- Sc-doped wurtzite AlN with Sc on 41.7% of cation sites, stress-free, one quasi-random Al28Sc20N48 cell, single domain: HSE06 hybrid DFT elastic stiffness constant C<sub>11</sub> 301 GPa, elastic stiffness constant C<sub>12</sub> 151 GPa, elastic stiffness constant C<sub>13</sub> 139 GPa, elastic stiffness constant C<sub>33</sub> 169 GPa, elastic stiffness constant C<sub>44</sub> 105 GPa
- polar o-ZrO<sub>2</sub> with 6.25% of the cations replaced by Gd and 1.56% of the O sites left vacant as compensation, (111) film at +2% biaxial strain, one quasi-random Zr30Gd2O63 cell, single domain, axis 1 the long one and 3 along the polarization as counted from fluorite: DFT-LDA (remark: not checked against measurements) elastic stiffness constant C<sub>11</sub> 301 GPa, elastic stiffness constant C<sub>22</sub> 381 GPa, elastic stiffness constant C<sub>33</sub> 377 GPa, elastic stiffness constant C<sub>23</sub> 128 GPa, elastic stiffness constant C<sub>13</sub> 95 GPa, elastic stiffness constant C<sub>12</sub> 128 GPa
- Sc-doped wurtzite GaN with Sc on 25% of cation sites, (0001) film at 0% biaxial strain, one quasi-random Ga36Sc12N48 cell, single domain: r2SCAN meta-GGA (remark: not checked against measurements) elastic stiffness constant C<sub>11</sub> 300 GPa, elastic stiffness constant C<sub>12</sub> 138 GPa, elastic stiffness constant C<sub>13</sub> 117 GPa, elastic stiffness constant C<sub>33</sub> 270 GPa, elastic stiffness constant C<sub>44</sub> 82 GPa
- wurtzite Al0.67Sc0.33N with Zn on 2.08% of the cation sites and Si on 2.08% of the cation sites, stress-free, one quasi-random Al30Sc16SiZnN48 cell, single domain: r²SCAN+rVV10 (remark: not checked against measurements) elastic stiffness constant C<sub>11</sub> 310 GPa, elastic stiffness constant C<sub>12</sub> 150 GPa, elastic stiffness constant C<sub>13</sub> 133 GPa, elastic stiffness constant C<sub>33</sub> 210 GPa, elastic stiffness constant C<sub>44</sub> 100 GPa
- polar o-HfO<sub>2</sub> with 6.25% of the cations replaced by Sc and 1.56% of the O sites left vacant as compensation, (001) film at +3% biaxial strain, one quasi-random Hf30Sc2O63 cell, single domain, axis 1 the long one and 3 along the polarization as counted from fluorite: DFT-LDA (remark: not checked against measurements) elastic stiffness constant C<sub>11</sub> 247 GPa, elastic stiffness constant C<sub>22</sub> 359 GPa, elastic stiffness constant C<sub>33</sub> 344 GPa, elastic stiffness constant C<sub>23</sub> 107 GPa, elastic stiffness constant C<sub>13</sub> 75 GPa, elastic stiffness constant C<sub>12</sub> 67 GPa
- polar o-ZrO<sub>2</sub> with 6.25% of the cations replaced by La and 1.56% of the O sites left vacant as compensation, (111) film at +1% biaxial strain, one quasi-random Zr30La2O63 cell, single domain, axis 1 the long one and 3 along the polarization as counted from fluorite: r²SCAN+rVV10 (remark: not checked against measurements) elastic stiffness constant C<sub>11</sub> 310 GPa, elastic stiffness constant C<sub>22</sub> 345 GPa, elastic stiffness constant C<sub>33</sub> 348 GPa, elastic stiffness constant C<sub>23</sub> 115 GPa, elastic stiffness constant C<sub>13</sub> 93 GPa, elastic stiffness constant C<sub>12</sub> 116 GPa
- Sr/Zr co-substituted wurtzite AlN with cation-site fractions of 12.5% Sr and 12.5% Zr, stress-free, one quasi-random Al36Sr6Zr6N48 cell, single domain: DFT-LDA (remark: not checked against measurements) elastic stiffness constant C<sub>11</sub> 272 GPa, elastic stiffness constant C<sub>12</sub> 129 GPa, elastic stiffness constant C<sub>13</sub> 113 GPa, elastic stiffness constant C<sub>33</sub> 248 GPa, elastic stiffness constant C<sub>44</sub> 76 GPa
- polar orthorhombic (Pca21) Hf0.5Zr0.5O2 with Y on 3.12% of the cation sites and H on 1.56% of the anion sites, stress-free, one quasi-random Zr16Hf15YO63H cell, single domain, axis 1 the long one and 3 along the polarization as counted from fluorite: r²SCAN+rVV10 (remark: not checked against measurements) elastic stiffness constant C<sub>11</sub> 386 GPa, elastic stiffness constant C<sub>22</sub> 397 GPa, elastic stiffness constant C<sub>33</sub> 386 GPa, elastic stiffness constant C<sub>23</sub> 130 GPa, elastic stiffness constant C<sub>13</sub> 115 GPa, elastic stiffness constant C<sub>12</sub> 151 GPa
- wz-AlN with Zr and compensating vacancies on 6.25% and 2.08% of the cation lattice sites, respectively, (0001) film at -3% biaxial strain, one quasi-random Al44Zr3N48 cell, single domain: r2SCAN meta-GGA (remark: not checked against measurements) elastic stiffness constant C<sub>11</sub> 413 GPa, elastic stiffness constant C<sub>12</sub> 178 GPa, elastic stiffness constant C<sub>13</sub> 122 GPa, elastic stiffness constant C<sub>33</sub> 363 GPa, elastic stiffness constant C<sub>44</sub> 98 GPa
- Li/Hf co-substituted wurtzite AlN with cation-site fractions of 8.33% Li and 16.7% Hf, stress-free, one quasi-random Al36Hf8Li4N48 cell, single domain: DFT-LDA (remark: not checked against measurements) elastic stiffness constant C<sub>11</sub> 304 GPa, elastic stiffness constant C<sub>12</sub> 134 GPa, elastic stiffness constant C<sub>13</sub> 125 GPa, elastic stiffness constant C<sub>33</sub> 217 GPa, elastic stiffness constant C<sub>44</sub> 93 GPa
- Ga/Lu co-substituted wurtzite AlN with cation-site fractions of 12.5% Ga and 12.5% Lu, stress-free, one quasi-random Al36Ga6Lu6N48 cell, single domain: HSE06 hybrid DFT (remark: not checked against measurements) elastic stiffness constant C<sub>11</sub> 342 GPa, elastic stiffness constant C<sub>12</sub> 138 GPa, elastic stiffness constant C<sub>13</sub> 119 GPa, elastic stiffness constant C<sub>33</sub> 309 GPa, elastic stiffness constant C<sub>44</sub> 102 GPa
- Mg/Hf co-substituted wurtzite Al<sub>0.75</sub>Sc<sub>0.25</sub>N with cation-site fractions of 8.33% Mg and 8.33% Hf, stress-free, one quasi-random Al28Sc12Hf4Mg4N48 cell, single domain: GGA-PBEsol (remark: not checked against measurements) elastic stiffness constant C<sub>11</sub> 280 GPa, elastic stiffness constant C<sub>12</sub> 145 GPa, elastic stiffness constant C<sub>13</sub> 132 GPa, elastic stiffness constant C<sub>33</sub> 163 GPa, elastic stiffness constant C<sub>44</sub> 95 GPa
- ZrO<sub>2</sub> in the polar orthorhombic phase (space group Pca2_1, No. 29) with uncompensated V_O on 1.56% of O sites, (001) film at 0% biaxial strain, Zr32O63 cell, single domain, axis 1 the long one and 3 along the polarization as counted from fluorite: r²SCAN+rVV10 (remark: not checked against measurements) elastic stiffness constant C<sub>11</sub> 375 GPa, elastic stiffness constant C<sub>22</sub> 380 GPa, elastic stiffness constant C<sub>33</sub> 356 GPa, elastic stiffness constant C<sub>23</sub> 121 GPa, elastic stiffness constant C<sub>13</sub> 110 GPa, elastic stiffness constant C<sub>12</sub> 148 GPa
- wurtzite GaN with La on 33.3% of the cation sites, (0001) film at +3% biaxial strain, one quasi-random Ga32La16N48 cell, single domain: r²SCAN+rVV10 (remark: not checked against measurements) elastic stiffness constant C<sub>11</sub> 148 GPa, elastic stiffness constant C<sub>12</sub> 82 GPa, elastic stiffness constant C<sub>13</sub> 95 GPa, elastic stiffness constant C<sub>33</sub> 205 GPa, elastic stiffness constant C<sub>44</sub> 46 GPa
- Ca/Si co-substituted wurtzite GaN with cation-site fractions of 8.33% Ca and 8.33% Si, (0001) film at +2% biaxial strain, one quasi-random Ga40Ca4Si4N48 cell, single domain: GGA-PBEsol (remark: not checked against measurements) elastic stiffness constant C<sub>11</sub> 271 GPa, elastic stiffness constant C<sub>12</sub> 96 GPa, elastic stiffness constant C<sub>13</sub> 93 GPa, elastic stiffness constant C<sub>33</sub> 289 GPa, elastic stiffness constant C<sub>44</sub> 83 GPa
- polar orthorhombic (Pca21) HfO2 with Lu on 6.25% of the cation sites and Nb on 6.25% of the cation sites, stress-free, one quasi-random Hf28Lu2Nb2O64 cell, single domain, axis 1 the long one and 3 along the polarization as counted from fluorite: DFT-LDA (remark: not checked against measurements) elastic stiffness constant C<sub>11</sub> 420 GPa, elastic stiffness constant C<sub>22</sub> 410 GPa, elastic stiffness constant C<sub>33</sub> 393 GPa, elastic stiffness constant C<sub>23</sub> 138 GPa, elastic stiffness constant C<sub>13</sub> 133 GPa, elastic stiffness constant C<sub>12</sub> 169 GPa